Computed values

Q: What does r²SCAN give for interstitial H in amorphous SnO2 (charge +1, as a hydroxyl whose O is bonded to Sn at 2.03 Å, Sn at 2.10 Å, with the next O 1.48 Å from H) (remark: a learned potential made the glass; this method's wavenumbers just missed their lab check)?
A: The harmonic vibrational frequency of the O-H stretch is 2401 cm-1, the r(O–H) is 1.036 Å and the H Bader charge is 0.65 e.

Q: What does r²SCAN give for H interstitial in an amorphous In-Mg mixed oxide (In:Mg = 5:1 by moles of metal) (charge state +1, H forms a hydroxyl on an O with three In neighbours (2.13, 2.14, 2.30 Å), nearest other O 1.42 Å from H) (remark: a learned potential made the glass; this method's wavenumbers just missed their lab check)?
A: The harmonic vibrational frequency of the O-H stretch is 2309 cm-1, the r(O–H) is 1.035 Å and the H Bader charge is 0.63 e.

Q: What does r²SCAN give for H interstitial in an amorphous In-Ge mixed oxide (In:Ge = 5:1 by moles of metal) (charge state -1, H forms a hydroxyl on an O with three In neighbours (2.22, 2.31, 2.41 Å), nearest other O 2.11 Å from H) (remark: a learned potential made the glass; this method's wavenumbers just missed their lab check)?
A: The harmonic vibrational frequency of the O-H stretch is 3665 cm-1, the r(O–H) is 0.970 Å and the H Bader charge is 0.58 e.

Task: estimate the r²SCAN result for hydrogen interstitial defect in amorphous In-Si-Zn oxide of metal composition In:Si:Zn = 3:1:2 (charge -1, hydroxyl O bonded to In at 2.15 and 2.26 Å, next O at 1.96 Å from H) (remark: a learned potential made the glass; this method's wavenumbers just missed their lab check).
Answer: harmonic vibrational frequency of the O-H stretch 3614 cm-1, r(O–H) 0.970 Å and H Bader charge 0.58 e